Computed values

compound, symmetry, method, distance to the next valence band of its spin [eV]
monoclinic K₂USnTe₄, P2/m, r²SCAN+rVV10, 0.01